Calculated properties

When the reaction Al(tfac)3* → Al vacancy + Al(tfac)3(g) (tfac = trifluoroacetylacetonate) at a top Al atom (originally bonded to 5 F) on 5-fold site of α-AlF3(01-12) (surface area of 1.92 nm² per cell) is calculated with rev-vdW-DF2//r2SCAN+rVV10 (remark: not checked against measurements; a state may be metastable; crowded by its periodic images), the E_des of the etch product is 2.72 eV.
We ran DFT-HSE06 on a W atom occupying a Hf lattice site (WHf) in o-hafnium(IV) oxide (space group Pca2_1) (charge -2, spin 1, about C1 symmetry, nucleus: O with 3 Hf at 2.12 to 2.24 Å and 1 W at 2.20 Å, 2.2 Å from the atom with the most spin) (remark: this charge is never the stable one; the electron may be partly the host's own) and found that its ¹⁷O principal hyperfine coupling constant (smallest in magnitude) is -0.75 MHz, its ¹⁷O HFC principal value A_ii (second largest in magnitude) is -5.60 MHz, its oxygen-17 hyperfine interaction tensor eigenvalue farthest from zero is -9.22 MHz and its core spin-polarisation contribution to A_iso(¹⁷O) is 1.87 MHz.
We ran DD-PBE0 on HSE06 geometries on interstitial Ag (Ag_i) in α-gallium mononitride (charge +2, spin 1/2, about Cs symmetry, nucleus: Ag with 5 N at 2.07 to 2.45 Å and 5 Ga at 2.35 to 2.57 Å, part of the defect, 2.07 Å from the atom with the most spin) and found that its Voronoi atomic spin population ρ is 0.118 electrons.
We ran DFT-r2SCAN on interstitial Li in diamond-cubic Ge (space group Fd-3m) (at the measured lattice, charge +1, Td symmetry, local vibrational mode: the only one, 3-fold degenerate) and found that its Δω_harm (⁷Li → ⁶Li at the defect) is 24.6 cm-1.
When titanium interstitial in amorphous Ru72B28 (initially placed in the largest voids and relaxed, averaged over sites) is calculated with RPBE on r2SCAN geometries (remark: not checked against measurements; a learned potential made the glass), the dissolution energy relative to bulk Ti is -0.95 eV.
We ran rev-vdW-DF2//r2SCAN+rVV10 on the reaction H* + H* → H2(g) (recombinative desorption) at two top atoms that face each other across a trough (Ga-H and P-H) on otherwise clean GaP(110) (in-plane supercell area of 1.25 nm²) (remark: not checked against measurements; a state may be no true minimum) and found that its ΔE to the adsorbed products (before desorption) is -0.04 eV and its E_des of the gas-phase product is 0.08 eV.
When an O atom (bonded to 1 In and 2 Ga; 3.15 Å from the defect) at an O vacancy holding one H (charge +1; as H on metal; the missing O was bonded to 1 In and 2 Ga; nearest metals Ga at 1.9 Å, Ga at 2.1 Å, In at 2.2 Å, Ga at 3.6 Å and Ga at 3.6 Å) in amorphous In-Ga oxide (In:Ga = 1:5) is calculated with DFT-r2SCAN (remark: such values missed their lab check; a learned potential made the glass; the sign means little, as η is near 1), the C_Q (e²qQ/h) of ¹⁷O is -5.49 MHz and the asymmetry parameter of the nuclear quadrupole interaction is 0.98.
We ran r2SCAN+rVV10 on a shorted capacitor of polar (Pca21) ZrO2 (001) between Mo(110) electrodes (8 cation planes thick, bcc Mo strained to fit the film, abrupt single-domain model, polarization counted from cubic fluorite, with 1/2 O added for each outermost cation at its top interface) (remark: not checked against measurements) and found that its interface-averaged electron Schottky barrier in the up-polarized state minus that in the down-polarized state is 0.02 eV, its [E(P↑) − E(P↓)]/A is -0.15 J m⁻² and its top-electrode voltage that equalises the energies of the two polarisation states (to first order) is 0.14 V.
When an Ag atom occupying a Zr lattice site (AgZr) in ordered Hf0.5Zr0.5O2 (space group P-1) (ordered alloy) is calculated with DFT-HSE06, the zero-phonon line for hole capture in charge state -3 is 2.98 eV, the reorganisation energy λ for hole capture by a centre of charge -3 is 1.12 eV, the mean phonon energy ħω for hole capture at q = -3 is 56 meV, the classical hole capture barrier (q = -3) is 0.77 eV, the emission peak energy for radiative hole capture in charge state -3 is 1.86 eV and the PL band width W(300 K) for hole capture by the -3 state is 0.66 eV.
When the reaction SiH2Cl* → SiHCl* + H* (decomposition of an adsorbed fragment; the group's H moves to a surface Si atom that is three or more bonds from its site, and its Si atom bonds to a surface Si atom that is two bonds from its site) at the two atoms of one dimer (Si-SiH2Cl and Ge-Cl) on (001)-(2×1) surface of Si, clean away from the reaction site (A = 2.36 nm² per surface cell) is calculated with RPBE//r2SCAN+rVV10 (remark: not checked against measurements; a bare dimer is flat rather than buckled in some state; the reference surface relaxed to a lower form), the ΔE_r to the product at the lowest-energy site found is -0.77 eV.
We ran DFT-r2SCAN on Nb diffusion via vacancies in trinickel silicide (Ni3Si) (space group Pm-3m) (substitutional on the Ni site, paired with V_Ni) (remark: not checked against measurements; an upper bound; activation energies built on it missed their lab check) and found that its migration energy for three-dimensional diffusion is 1.14 eV and its peak energy of the highest impurity–vacancy exchange step, measured from the most strongly bound impurity–vacancy pair is 0.32 eV.
When the reaction HBr(g) → HBr(surface, split or whole) on rutile-type SnO2(110) slab with 2.3 HBr per nm² adsorbed on its originally bare surface (surface area of 1.29 nm² per cell) is calculated with HSE06//r2SCAN+rVV10 (remark: not checked against measurements; sensitive to the slab's thickness), the average reaction energy from zero to this coverage is -2.26 eV and the coverage-averaged reaction energy, 1.6 nm⁻² → this coverage is -2.14 eV.
When the reaction CH3CH(CH3)OH* → CH3CH(CH3)O* + H* on Ir(111) precovered with 2.9 PF3 per nm² (1.03 nm² cell) is calculated with harmonic transition-state theory on optB88-vdW//rev-vdW-DF2 (remark: the same calculation in rev-vdW-DF2 missed its lab check on clean surfaces' barriers; any barrier to entering the layer is left out; may be too fast, as any rise to the separated fragments isn't counted), the log10 γ (reaction probability per gas-phase collision with the surface, no blocking by the layer, 300 °C) is -0.8.
When the band of the Si-O stretch of OH bonded to Hf and Si (one mode per cell) at the reacting site before the step O-HfBr3* + NH3 → O-HfBr2(NH2)* + HBr (earlier: HfBr4 binds at O-H and loses Br as HBr) on α-cristobalite SiO2(101) surface with 4.9 single silanol groups per nm² (in-plane cell area of 1.6 nm²) is calculated with r2SCAN+rVV10 (remark: not checked against measurements; less sure, as it couples to atoms that were held), the infrared intensity per cell for polarization perpendicular to the surface is 44 km/mol.
We ran G0W0@ωB97X-D3(BJ)//ωB97X-D3(BJ) on gaseous W(CO)2 (name: dicarbonyltungsten) (remark: not checked against measurements) and found that its ionization energy of occupied level 7, counted from the highest, degenerate levels grouped is 14.3 eV, its ionization energy of occupied level 8, counted from the highest, degenerate levels grouped is 14.6 eV, its ionization energy of occupied level 9, counted from the highest, degenerate levels grouped is 15.4 eV, its ionization energy of occupied level 10, counted from the highest, degenerate levels grouped is 17.6 eV, its ionization energy of occupied level 11, counted from the highest, degenerate levels grouped is 18.3 eV and its ionization energy of occupied level 12, counted from the highest, degenerate levels grouped is 33.1 eV.
When gaseous IrBr2 (name: iridium dibromide) is calculated with binary-encounter-Bethe (BEB) theory on G0W0 levels//ωB97X-D3(BJ) (remark: not checked against measurements), the peak electron-impact total ionization cross section (TICS) is 14.5 Å² and the electron energy E_max at peak ionization cross section is 64 eV.
We ran PBEsol on rescaled r2SCAN geometries (VASP) on Te substituting for Ag at the (111) coherent twin boundary in metallic silver (Ag) (space group Fm-3m) (remark: not checked against measurements) and found that its segregation energy at the site closest to the fault plane (negative = bound) is -0.047 eV.
We ran r2SCAN ΔSCF on r2SCAN+rVV10 geometries on an O atom (bonded to Mo) of intact adsorbed MoO2Cl2 on hydroxylated hexagonal La2O3(0001) (10.0 OH/nm²) (adsorbate coverage of 0.83 per nm²) (remark: its lab check passed, but had no case like this; one of several forms of this termination; the surface is metastable, as it has a lower form; partly dissociated, with a bond stretched by over 18%; a bond of the surface opens; a little less sure, as it converged slowly) and found that its O 1s binding energy (referenced to the vacuum level of the adsorbate-free surface, calibrated to one measured line) is 534.27 eV.
When an O dangling bond (backed by one Ge) with added H near the interface of GeO2 on Ge(001) (5.0 Å into the amorphous GeO2 from interface 2) is calculated with DFT-HSE06 (remark: one site in one model; a lower structure may be missing; not checked against measurements), the E_bind of H (isolated-atom reference, positive = stable against loss of the atom), same charge 0 with and without the atom is 5.40 eV, the binding energy relative to an isolated H atom with the Fermi level at the Ge valence band maximum (positive = bound) is 5.30 eV, the dissociation energy to release a free H atom with the Fermi level at midgap of Ge (positive if bound) is 4.97 eV and the hydrogen binding energy referenced to the free atom for a Fermi level at the germanium conduction band edge (positive when bound) is 4.64 eV.
When Cl(ads) on tetragonal WSi2(112) with Si termination and 12.1 O(ads) per nm² already present (in-plane cell area 1.24 nm²) is calculated with rev-vdW-DF2 (remark: this method missed its lab check on clean surfaces; the surface itself rearranges; the layer rearranges into a higher form than its reference, and a lower one may exist; may include a further rebuilding of the surface), the E_ads (negative if bound) is -3.47 eV and the change in adsorbate binding energy from the clean surface (positive = weakened, negative = strengthened) is 0.35 eV.
When Ni(cyclo[CCHCHCHCH])(NO) adsorbed on Ni-terminated δ-Ni2Si(100) (axes b < a < c) precovered with 15.3 Si per nm² (in-plane cell area 1.05 nm²) is calculated with RPBE//rev-vdW-DF2 (remark: the same calculation in rev-vdW-DF2 missed its lab check on clean surfaces; the surface itself rearranges; an adsorbed state may be short-lived; an adsorbate's ring lies on the surface, and has nearly left its metal; it binds differently on the clean surface), the change in adsorbate binding energy from the clean surface (positive = weakened, negative = strengthened) is -0.47 eV.
We ran DFT-r2SCAN on MgZnO2, Pmc2₁ phase, with 12.5% of Zn replaced by Ga (2.6 × 10^21 cm^-3) (neutral dopants arranged periodically in an ordered alloy, fixed undoped r2SCAN cell, without spin-orbit interaction) (remark: not checked against measurements) and found that its impurity potential seen by electrons 1.88 eV from E_C at a crystal momentum transfer of 0.96 Å⁻¹ (rms matrix element × V_cell) is 23 eV Å³.
When one triplet O2 molecule in vitreous Hf2Si2O5N2 (static geometry at the minimum-energy site of one simulation cell, centre 2.46 Å from the closest atom of the guest-free glass, closest contact O···O = 2.52 Å) is calculated with r2SCAN+rVV10 (remark: a learned potential made the glass; the search can miss sites where the gas takes an electron or reacts), the highest harmonic frequency of the guest (host atoms fixed) is 1550 cm-1, the rigid-host harmonic frequency ω of guest mode 2 (in descending order of frequency) is 280 cm-1, the harmonic vibrational frequency of the guest's 3rd highest mode with the glass atoms frozen is 230 cm-1, the 4th highest guest harmonic frequency in the frozen-host approximation is 210 cm-1, the 5th highest guest harmonic frequency in the frozen-host approximation is 150 cm-1 and the 6th highest guest harmonic frequency in the frozen-host approximation is 120 cm-1.
When the aqueous oxidation of the Ge-Ge bond of Ge(GeH3)3-GeH3 (a cluster model of germanium) by H2O2 with NH3 (3 further explicit waters, etchant at 1 mol/L, its parts already together, one-step oxidation) is calculated with r2SCAN-D4/SMD//B3LYP-D4 (remark: this method missed its lab check; the change with temperature is unreliable; ωB97M-V's barriers for Ge and SiGe are far above those from measured etch rates), the log10 of the Eyring rate constant per bond (s⁻¹) at 80 °C and 1 M preassociated etchant is -2.3.
We ran HISS on F_O in amorphous In-Ga-Zn-O (In:Ga:Zn = 2:3:1) (site-averaged) (remark: a learned potential made the glass; not checked against measurements; some of the neutral vacancies are shallow in r2SCAN, and may ionise in a larger cell) and found that its Fermi level, counted upwards from the conduction band minimum, at which the ion takes two electrons and parts into a neutral O vacancy and a distant ion (charge +1) is 0.17 eV.
When a 3-atom In cluster on TiN(111), with a full layer of NH in the places of the next N (unreacted with the surface) is calculated with r2SCAN+rVV10 (remark: this method missed its lab check; an idealized termination), the E(heaped or upright) − E(flat-lying) is 0.22 eV.
When an O atom (bonded to 4 In; 2.63 Å from the defect) at an O vacancy holding two H (charge 0; as two H on metals; the missing O was bonded to 3 In and 1 Ga; nearest metals In at 2.1 Å, Ga at 2.2 Å, In at 2.4 Å, In at 2.4 Å and Ga at 3.7 Å) in amorphous In-Ga-Zn oxide (In:Ga:Zn = 3:2:1) is calculated with HSE06 on r2SCAN geometries (remark: such values missed their lab check; a learned potential made the glass; the sign means little, as η is near 1), the C_Q (e²qQ/h) of ¹⁷O is 1.97 MHz.
When a lone Ta ad-atom directly on MgO(100), with no layer in between is calculated with r2SCAN+rVV10 (remark: this method missed its lab check on barriers; assumes that the spin changes freely along the path; functionals disagree on its spin), the lowest-barrier direction's hop activation energy is 0.550 eV.
We ran rev-vdW-DF2 on an ordered monolayer of the phosphonic acid C10H6F17O3P (R-PO(OH)2 → RPO3* + H2, R = 1H,1H,2H,2H-perfluorodecyl) on unmodified tantalum (110) (remark: not checked against measurements; a small difference, which magnifies errors) and found that its grafting energy per additional molecule between grafting densities of 2.61 and 3.26 nm⁻² (negative = favourable) is -5.9 eV and its grafting energy per additional molecule between grafting densities of 3.26 and 3.72 nm⁻² (negative = favourable) is -3.6 eV.
When an adlayer of Al(CH3) on Rh(100) (1.16 nm² cell) is calculated with rev-vdW-DF2 (remark: not checked against measurements), the E_f per adsorbate at 0.9 nm⁻² (average, referenced to Al(s), CH4(g) and H2(g)) is -1.75 eV, the E_f per adsorbate at 6.9 nm⁻² (average, referenced to Al(s), CH4(g) and H2(g)) is -1.94 eV, the E_f per adsorbate at 8.6 nm⁻² (average, referenced to Al(s), CH4(g) and H2(g)) is -1.77 eV and the E_f per adsorbate at 10.3 nm⁻² (average, referenced to Al(s), CH4(g) and H2(g)) is -1.50 eV.
We ran binary-encounter-Bethe (BEB) theory on G0W0 levels//ωB97X-D3(BJ) on gaseous PdOCl (name: chlorooxopalladium) (remark: not checked against measurements) and found that its peak electron-impact total ionization cross section (TICS) is 10.3 Å² and its electron energy E_max at peak ionization cross section is 81 eV.
When an H atom (of a hydroxyl; nearest O at 0.977 and 1.82 Å; its O has Ga at 1.88 Å (which has 5 O), Ga at 1.88 Å (5 O)) at interstitial H (charge -1; as a hydroxyl; nearest metals Ga at 2.4 Å, Ga at 2.4 Å, Ga at 2.5 Å, In at 2.6 Å and Ga at 3.1 Å) in amorphous In-Ga-O with In:Ga = 1:2 is calculated with DFT-r2SCAN (remark: such values missed their lab check, which had only other elements; a learned potential made the glass; metals trap two of the electrons, and in HSE06 such forms are almost never as stable as charge +1; includes a lasting rearrangement of the glass), the ²H quadrupole coupling constant C_Q is 0.244 MHz and the asymmetry parameter of the nuclear quadrupole interaction is 0.12.